| Formula | Space group | System | Theory | Remark | Result |
|---|---|---|---|---|---|
| hafnium orthosilicate | I41/amd | point defect Zn_Hf, total magnetic moment 2 μB for q = +2 and 1 μB for q = +1 | HISS | the same atoms are lower as another defect; from an extrapolated curve; such barriers missed their lab check, and real ones can be far lower | Marcus capture barrier (hole capture at charge +1) 0.13 eV |
| bare GaN(10-10) surface | - | band of the antisymmetric Si-C stretch of CH3 bonded to Si (mixed with the rock of CH3 bonded to Si; the higher in wavenumber of 2 such; 2 modes per cell) at the reacting site after the step SiMe3(NMe2) → SiMe3* + NMe2*, cell covering 1.0 square nanometres | DFT-PBEsol | not checked against measurements; the product may have lower forms; rough, from few k-points | infrared intensity (per cell, summed over both in-plane directions) 190 km/mol |
| amorphous In-Ga-Zn oxide (In:Ga:Zn = 1:4:1) | - | O atom (bonded to 1 In and 2 Ga; 2.39 Å from the defect) at an O vacancy holding one H (charge -1; as H on metal; the missing O was bonded to 2 Ga and 1 Zn; nearest metals Ga at 1.3 Å, Ga at 1.7 Å, Zn at 2.1 Å, Ga at 3.0 Å and Ga at 3.5 Å) | HSE06 on r²SCAN geometries | such values missed their lab check; a learned potential made the glass; metals trap two of the electrons, and in HSE06 such forms are almost never as stable as charge +1 | quadrupole coupling C_Q of ¹⁷O 6.04 MHz |
| dissociation step [Mn(C3H3O4)(H2O)4]⁺ = [Mn(C3H2O4)(H2O)4] + H⁺ (aqueous) | - | ligand, in any protonation state: malonate | r²SCAN-D4/SMD//B3LYP-D4 with 12 explicit outer waters | the same calculation in ωB97M-V/SMD missed its lab check; the method's mean absolute error on like measurements is 2.6 log units | pKa at 25 °C 1.0 |
| product complex of the gas-phase ligand exchange TaI5 + Al(N(CH3)2)3 → Ta(N(CH3)2)I4 + Al(N(CH3)2)2I | - | 2S+1 = 1 | ωB97M-V//ωB97X-D3(BJ) | not checked against measurements | enthalpy at 298 K relative to the separated reactants -142.0 kJ/mol |
| missing N atom near the interface of a SiO2 film on GaN(1-100) | - | depth 4.4 Å in GaN from interface 1, 4 Ga nearest neighbours | TASK | one site in one model; a metastable level in HSE06; the same calculation in HSE06 missed its lab check | transition level above valence band of GaN (+3/+2) 0.00 eV |
| aqueous reaction of NH3 with SiF3–NHSiH3 (a molecular model of silicon nitride) to cleave the Si–N linkage | - | 3 added explicit waters, c(etchant) = 1 mol/L, along the associative path | DLPNO-CCSD(T)/CBS//B3LYP-D4 plus ωB97M-V/SMD solvation | this method missed its lab check; ωB97M-V's Si-N barriers are far below those from measured etch rates | log10 of the Eyring rate per bond in s⁻¹ (25 °C, 1 mol/L of etchant) 4.2 |
| cation-anion co-doped ZrO2 (Sc on 6.25% of metal sites, H on 3.12% of anion sites) in the antipolar orthorhombic Pbca phase | - | fully relaxed, single Zr30Sc2O62H2 SQS | r²SCAN+rVV10 | - | mean Bader charge of Sc 2.11 e; mean Bader charge of Zr 2.68 e; mean Bader charge of O -1.35 e; mean Bader charge of H -0.65 e |
| CH3CH(CH3)OH* → CH3C(CH3)OH* + H* step on the (0001) facet of Ru precovered with 1.3 COD per nm² | - | 1.59 nm² cell, cod: 1,5-cyclooctadiene | harmonic transition-state theory on rev-vdW-DF2 | this method missed its lab check on clean surfaces' barriers; any barrier to entering the layer is left out; may be too fast, as any rise to the separated fragments isn't counted | log10 of the reaction probability per collision from the gas (300 °C, if the layer doesn't block it) -3.8 |
| homogeneous gas-phase protolytic reaction between RhF5I and HI producing RhF4I2 and HF | - | - | ωB97X-D3(BJ) | - | H-F distance (new bond in the second product) 0.93 Å; H-F Mayer bond order (new bond in the second product) 0.97 |
| diffusion of O along the fcc Cu Σ5 (210)[001] symmetric tilt GB | - | - | DFT-PBEsol | the same calculation in r2SCAN missed its lab check | activation energy including any defect formation (along [001]) 0.36 eV; activation energy including any defect formation (along [1-20]) 0.68 eV; activation energy in the easiest direction minus the bulk's -0.21 eV; activation energy in the easiest direction minus the bulk's, plus the segregation energy -1.39 eV |
| β-Si3N4(0001) with 6.0 NH2 and 6.0 NH per nm² | - | etch step (*N)SiF3 + CF4(g) → *N(CF3) + SiF4(g) (CF4 breaking the last Si-N back bond; once the site has reacted with 2 HF; the site also has a dative bond), 1.50 nm² cell | ωB97M-V//r²SCAN+rVV10 | not checked against measurements; the reference surface relaxed to a lower form | adsorption energy before reaction (negative if bound) -0.20 eV; reaction energy (from the separated reactants to the separated products) -0.27 eV |